DD-r2SCAN run on tetragonal rutile stannic oxide, Sn-site In, spin-polarized, total moment 1 μB at charge state 0 and 0 μB at charge state -1 (remark: such values missed their lab check) finished: ħω_eff, charge state q = 0, along the 0/-1 configuration coordinate = 26 meV, Franck–Condon relaxation energy in charge state -1 after a vertical transition from charge state 0 = 1.36 eV, dimensionless Huang–Rhys coupling constant S for the defect relaxing in charge state -1 from its charge 0 geometry = 39, ħω_eff, charge state q = -1, along the 0/-1 configuration coordinate = 30 meV, emission linewidth at 0 K for electron capture by the 0 charge state = 0.53 eV
HSE06 on r2SCAN geometries run on amorphous InGaZnO4 of low density (5.24 g/cm³), H atom (neighbours Ga at 1.67 Å (which has 3 O), Ga at 1.90 Å (2 O); nearest O at 2.66 and 2.75 Å) at an O vacancy holding one H (charge 0; as H on metal; the missing O was bonded to 2 Ga and 1 Zn; nearest metals Ga at 2.1 Å, Ga at 2.5 Å, Zn at 2.7 Å, Ga at 3.4 Å and In at 3.4 Å) (remark: a learned potential made the glass; this form is never the stable one in HSE06) finished: s-channel spin population in the atom's projector augmented-wave sphere = 0.011 electrons
DD-PBE0 on HSE06 geometries run on polar orthorhombic hafnia (Pca21, No. 29), defect pair of Hf-site Sr and Hf-site Y, charge 0, spin 1/2, about C1 symmetry, nucleus: O with 3 Hf at 2.06 to 2.22 Å and 1 O at 2.33 Å, 2.33 Å from the atom with the most spin (remark: a lower, rearranged state exists; the electron may be partly the host's own) finished: ¹⁷O hyperfine coupling (Axx + Ayy + Azz)/3 = -39.7 MHz, ¹⁷O dipolar hyperfine coupling T (A∥ = a_iso + 2T) = -39.2 MHz, electric quadrupole interaction constant eQV_zz/h of O-17 = -3.43 MHz, local spin population from Voronoi analysis = 0.236 electrons
r2SCAN+rVV10 run on clean GaAs(001)-β2(2×4), reaction AsH2C(CH3)3(g) → AsHC(CH3)3* + H* (dissociative adsorption) at the two atoms of one dimer (bare As and bare As), the dimer is a top one, 2.55 nm² cell finished: length of the newly formed As-As bond in the product = 2.53 Å, interatomic distance of the newly created H-As bond in the reaction product = 1.51 Å